Computed values

YbSi2 in P6/mmm was studied in r2SCAN meta-GGA, where its density of electronic states at εF equals 0.41 per eV per atom.